Calculated properties

1. diamond cubic Si (Fd3̄m), substitutional B neighboring substitutional In, in its lowest form at each charge: r2SCAN (remark: the spin is unsure) lowest eigenvalue of the elastic dipole tensor in charge state 0 (positive for lattice expansion) -9.7 eV, second-largest principal component of the elastic dipole tensor for charge state 0 (positive if the defect expands the lattice) 1.1 eV, maximum eigenvalue of the elastic dipole tensor Pij for q = 0 (positive = expansive) 1.1 eV
2. InGaZnO4 (P2/m), Si on Ga's site next to Zn on Ga's site, with its cations ordered, in its lowest form at each charge: HSE06 (remark: the supercell may bias an open shell's anisotropy; not checked against measurements) lowest diagonal component of the elastic dipole tensor in its principal axes, for charge state +1 and a Fermi level at the valence band edge (positive if it swells the crystal) -0.8 eV, intermediate principal value of the elastic dipole tensor (positive = expansive) for charge state +1, Fermi level at the VBM -0.4 eV, largest principal value of the elastic dipole tensor in charge state +1 with the Fermi level at the VBM (positive for lattice expansion) 8.1 eV
3. α-Ti, substitutional S: r2SCAN (remark: the same calculation in PBEsol missed its lab check) lowest principal value of the force dipole tensor (positive when it dilates the crystal) -15.6 eV, intermediate principal elastic dipole component (sign convention: positive = expansive) -9.6 eV, P1 (elastic dipole principal values ordered P1 ≥ P2 ≥ P3, positive for dilatation of the crystal) 8.5 eV
4. ordered Hf₀.₅Zr₀.₅O₂ (Pc), Au incorporated on the Hf sublattice, an ordered alloy, in its lowest form at each charge: DD-r2SCAN (remark: not checked against measurements) lowest diagonal component of the elastic dipole tensor in its principal axes, for charge state +1 and a Fermi level at the valence band edge (positive if it swells the crystal) -4.3 eV, intermediate principal value of the elastic dipole tensor (positive = expansive) for charge state +1, Fermi level at the VBM 3.9 eV, largest principal value of the elastic dipole tensor in charge state +1 with the Fermi level at the VBM (positive for lattice expansion) 10.8 eV
5. α-quartz SiO₂, Pt interstitial, in its lowest form at each charge: r2SCAN (remark: not checked against measurements) lowest diagonal component of the elastic dipole tensor in its principal axes, for charge state +2 and a Fermi level at the valence band edge (positive if it swells the crystal) -4.2 eV, intermediate principal value of the elastic dipole tensor (positive = expansive) for charge state +2, Fermi level at the VBM 5.5 eV, largest principal value of the elastic dipole tensor in charge state +2 with the Fermi level at the VBM (positive for lattice expansion) 7.6 eV
6. polar orthorhombic HfO₂ (Pca2₁), Br interstitial, in the lowest form on its migration path: HSE06 (remark: a rival form or path lies close; not checked against measurements) lowest diagonal component of the elastic dipole tensor in its principal axes, for charge state +1 and a Fermi level at the valence band edge (positive if it swells the crystal) 15.9 eV, intermediate principal value of the elastic dipole tensor (positive = expansive) for charge state +1, Fermi level at the VBM 31.0 eV, largest principal value of the elastic dipole tensor in charge state +1 with the Fermi level at the VBM (positive for lattice expansion) 34.1 eV
7. w-AlN, H interstitial, in the lowest form on its migration path: PBEsol (remark: not checked against measurements) lowest diagonal component of the elastic dipole tensor in its principal axes, for charge state -1 and a Fermi level at the valence band edge (positive if it swells the crystal) 1.7 eV, intermediate principal value of the elastic dipole tensor (positive = expansive) for charge state -1, Fermi level at the VBM 6.5 eV, largest principal value of the elastic dipole tensor in charge state -1 with the Fermi level at the VBM (positive for lattice expansion) 6.5 eV
8. monoclinic ZrO₂, F incorporated on the O sublattice neighboring a F interstitial, in its lowest form at each charge: HSE06 (remark: the supercell may bias an open shell's anisotropy; not checked against measurements) lowest diagonal component of the elastic dipole tensor in its principal axes, for charge state -1 and a Fermi level at the valence band edge (positive if it swells the crystal) 0.3 eV, intermediate principal value of the elastic dipole tensor (positive = expansive) for charge state -1, Fermi level at the VBM 2.4 eV, largest principal value of the elastic dipole tensor in charge state -1 with the Fermi level at the VBM (positive for lattice expansion) 6.3 eV
9. BN (F4̄3m), Si incorporated on the B sublattice neighboring a H interstitial, in its lowest form at each charge: DD-r2SCAN (remark: not checked against measurements) lowest eigenvalue of the elastic dipole tensor in charge state 0 (positive for lattice expansion) 19.0 eV, second-largest principal component of the elastic dipole tensor for charge state 0 (positive if the defect expands the lattice) 27.1 eV, maximum eigenvalue of the elastic dipole tensor Pij for q = 0 (positive = expansive) 27.1 eV
10. 4H-SiC (P6₃mc), Sb interstitial, in the lowest form on its migration path: HSE06 (remark: a rival form or path lies close; not checked against measurements) lowest diagonal component of the elastic dipole tensor in its principal axes, for charge state +3 and a Fermi level at the valence band edge (positive if it swells the crystal) 27.6 eV, intermediate principal value of the elastic dipole tensor (positive = expansive) for charge state +3, Fermi level at the VBM 30.6 eV, largest principal value of the elastic dipole tensor in charge state +3 with the Fermi level at the VBM (positive for lattice expansion) 30.9 eV
11. wurtzite GaN (P6₃mc), Ta interstitial, in its lowest form at each charge: DD-r2SCAN (remark: the same atoms are lower as another defect; not checked against measurements) lowest diagonal component of the elastic dipole tensor in its principal axes, for charge state +3 and a Fermi level at the valence band edge (positive if it swells the crystal) 20.6 eV, intermediate principal value of the elastic dipole tensor (positive = expansive) for charge state +3, Fermi level at the VBM 33.3 eV, largest principal value of the elastic dipole tensor in charge state +3 with the Fermi level at the VBM (positive for lattice expansion) 33.6 eV
12. rutile SnO₂ (P4₂/mnm), As incorporated on the Sn sublattice, in its lowest form at each charge: DD-r2SCAN (remark: not checked against measurements) lowest diagonal component of the elastic dipole tensor in its principal axes, for charge state +1 and a Fermi level at the valence band edge (positive if it swells the crystal) -18.9 eV, intermediate principal value of the elastic dipole tensor (positive = expansive) for charge state +1, Fermi level at the VBM -17.5 eV, largest principal value of the elastic dipole tensor in charge state +1 with the Fermi level at the VBM (positive for lattice expansion) -10.7 eV
13. alpha-Al2O3 (R-3c), F on O's site next to Mg on Al's site, in its lowest form at each charge: r2SCAN (remark: not checked against measurements) lowest eigenvalue of the elastic dipole tensor in charge state 0 (positive for lattice expansion) 5.5 eV, second-largest principal component of the elastic dipole tensor for charge state 0 (positive if the defect expands the lattice) 7.0 eV, maximum eigenvalue of the elastic dipole tensor Pij for q = 0 (positive = expansive) 10.0 eV
14. cubic Sc₂O₃, Sc monovacancy neighboring a H interstitial, in its lowest form at each charge: HSE06 (remark: the pair may not be bound; not checked against measurements) lowest diagonal component of the elastic dipole tensor in its principal axes, for charge state -4 and a Fermi level at the valence band edge (positive if it swells the crystal) 16.7 eV, intermediate principal value of the elastic dipole tensor (positive = expansive) for charge state -4, Fermi level at the VBM 16.7 eV, largest principal value of the elastic dipole tensor in charge state -4 with the Fermi level at the VBM (positive for lattice expansion) 23.3 eV
15. wurtzite ZnO (P6₃mc), F incorporated on the O sublattice neighboring a Zn monovacancy, in its lowest form at each charge: HSEsol (remark: not checked against measurements) lowest diagonal component of the elastic dipole tensor in its principal axes, for charge state -1 and a Fermi level at the valence band edge (positive if it swells the crystal) 2.2 eV, intermediate principal value of the elastic dipole tensor (positive = expansive) for charge state -1, Fermi level at the VBM 2.8 eV, largest principal value of the elastic dipole tensor in charge state -1 with the Fermi level at the VBM (positive for lattice expansion) 3.7 eV
16. β-Ga₂O₃, F incorporated on the O sublattice neighboring a H interstitial, in its lowest form at each charge: HSE06 (remark: the pair may not be bound; not checked against measurements) lowest diagonal component of the elastic dipole tensor in its principal axes, for charge state +2 and a Fermi level at the valence band edge (positive if it swells the crystal) 1.3 eV, intermediate principal value of the elastic dipole tensor (positive = expansive) for charge state +2, Fermi level at the VBM 6.9 eV, largest principal value of the elastic dipole tensor in charge state +2 with the Fermi level at the VBM (positive for lattice expansion) 7.1 eV